DFT results

formula, space group, system, functional, remark, E_surf [J/m^2]
NiCoZr2, P21/m, "(010)-oriented surface, 4.0 Å thick film", DFT-LDA, doubtful: it includes the strain energy of another functional's geometry, 2.20
MgZrSb, I4/mmm, "(001) surface, 7.4 Å film", HSE06 hybrid DFT, doubtful: it includes the strain energy of another functional's geometry, 0.56
Cu4NiCo, Cm, "(010)-oriented surface, 7.4 Å thick film", DFT (PBEsol), -, 2.16
CsO3Cl, R3m, "(11-20)-oriented surface, 12.7 Å thick film", r2SCAN meta-GGA, -, 0.18
ZrSi2, Cmcm, "(100)-oriented surface, 7.3 Å thick film", PET-OMAD-S (machine-learned potential), -, 1.97
Nb3N, Pnma, "(100)-oriented surface, 5.5 Å thick film", PET-MAD-S 1.6 (machine-learned potential), -, 2.39
Sc7Y3, C2/m, "(010)-oriented surface, 9.4 Å thick film", HISS, doubtful: it includes the strain energy of another functional's geometry, 1.06
marcasite-type CoSe2, -, "(010)-oriented surface, 11.4 Å thick film", BEEF-vdW, -, 0.41
Hf3Ti2TaN6, C2/m, "(010) surface, 14.0 Å film", HSE06 hybrid DFT, doubtful: it includes the strain energy of another functional's geometry, 2.62
W2VSi6, I4/mmm, "(110)-oriented surface, 9.0 Å thick film", vdW-DF3-opt1, doubtful: it includes the strain energy of another functional's geometry, 2.50
AlAu3Pd, C2/m, "(001)-oriented surface, 18.4 Å thick film", DFT (PBEsol), -, 1.42
CaBa2SeO6, Fm-3m, "(110)-oriented surface, 8.7 Å thick film", HISS+SOC, doubtful: it includes the strain energy of another functional's geometry, 1.36
Ag3Co5, Imm2, "(100)-oriented surface, 6.6 Å thick film", SevenNet-0 (machine-learned potential), -, 1.56
Zn3Cu2Ni, P-3m1, "(10-10)-oriented surface, 10.6 Å thick film", r2SCAN+rVV10, -, 1.90
MgK2GeS4, C2, "(100)-oriented surface, 10.6 Å thick film", rMS-RPBEl, doubtful: it includes the strain energy of another functional's geometry, 0.22
Co5Ir, Cm, "(010)-oriented surface, 6.4 Å thick film", SevenNet-0 (machine-learned potential), -, 2.65